{"compound": "Nb4TaC4", "space_group": "C2/m", "method": "r2SCAN", "theoretical band gap [eV]": 0.0}
{"compound": "In2AgAsTe2", "space_group": "Cc", "system": "temperature: 300", "method": "r²SCAN+rVV10", "lattice thermal conductivity in its best direction at 300 K by the Boltzmann equation in r2SCAN [W/(m K)]": 2.17, "mean lattice thermal conductivity with one isotope of each element at 300 K by the Boltzmann equation in r2SCAN [W/(m K)]": 1.93, "share of the heat-carrying phonons' scattering that is by four-phonon collisions at 300 K by the Boltzmann equation in r2SCAN [%]": 25.4, "free path beyond which half of the heat is carried at 300 K by the Boltzmann equation in r2SCAN [nm]": 110.3, "lattice thermal conductivity along a at 300 K by the Boltzmann equation in r2SCAN [W/(m K)]": 2.15, "lattice thermal conductivity along b at 300 K by the Boltzmann equation in r2SCAN [W/(m K)]": 1.61}
{"compound": "melilite-type CdBa2Ge2O7", "method": "HSE06", "volume [Å³/atom]": 17}
{"compound": "GaOsO4", "space_group": "P21/c", "method": "r2SCAN", "largest atomic moment [μB]": 1.20, "magnetisation [T]": 0.00, "lead of parallel spins over the best other order [meV per magnetic atom]": -132}
{"compound": "SrNdCrO4", "space_group": "I4mm", "system": "(107) surface", "method": "r2SCAN", "remark": "may be polar", "surface energy [J/m2]": 1.6}
{"compound": "ordered Mg0.2Zn0.8Se", "space_group": "Cmc21", "method": "a switching path (energies and Berry phases in r²SCAN)", "ideal switching field [MV/cm]": 35.4}
{"compound": "Cs2SiAs2", "space_group": "Ibam", "method": "r2SCAN", "bulk modulus [GPa]": 18}
{"compound": "AlCu3S4", "space_group": "I-42m", "method": "r2SCAN", "net moment [μB/atom]": 0.0}